At the hybrid DFT (HSE06) level, LiZrRhSn (F-43m) (-1.5% biaxial strain in the (001) plane) shows a theoretical bandgap of 1.8 eV.
According to AM05, VPt5 (Cmmm) has a theoretical bandgap of 0.0 eV.
According to hybrid DFT (HSE06), AgCu2Al (P-6m2) has a theoretical bandgap of 0.0 eV.
At the hybrid DFT (HSE06) level, ScInSb₂S₆ (No. 160) shows a theoretical bandgap of 1.2 eV.
At the r²SCAN-L level, ZrScAu2 (P4mm) shows a theoretical bandgap of 0.0 eV.
At the WC level, Cd₃ZnTe₃S (No. 25) shows a theoretical bandgap of 0.3 eV.
According to hybrid DFT (HSE06), Sr₃CaN₂F₂ (No. 166) has a theoretical bandgap of 2.5 eV.
At the hybrid DFT (HSE06) level, SrInAlTeSe₃ (No. 39) shows a theoretical bandgap of 2.1 eV.
At the DFT-PBEsol level, Ba2TlTaO6 (Fm-3m) shows a theoretical bandgap of 2.6 eV.
According to GW (G₀W₀@HSE06), Mg₂SiGeAs₄ (No. 82) has a theoretical bandgap of 2.0 eV.
At the DFT-PBEsol level, Mo₂CoP (No. 38) (fixed Ta₂CoP cell) shows a theoretical bandgap of 0.0 eV.
At the hybrid DFT (HSE06) level, alpha-stannous sulfide (No. 62) (ε_[010] = -0.75%, uniaxial) shows a theoretical bandgap of 1.3 eV. In experiments on unstrained SnS (orthorhombic, Pnma), the band gap is 1.1 eV (approximate).
According to AM05, Ag₅Al (No. 123) has a theoretical bandgap of 0.0 eV.
At the HSE03 level, CuTe (cupric telluride) (No. 136) shows a theoretical bandgap of 0.0 eV.
According to r²SCAN+rVV10, Mn₂CoAl (No. 216) (+1.5% (110) biaxial strain) has a theoretical bandgap of 0.0 eV.
According to GW (G₀W₀@HSE06), Sr₂HfS₄ (No. 55) ([010] axis strained by +1%, remaining dimensions unchanged) has a theoretical bandgap of 3.0 eV.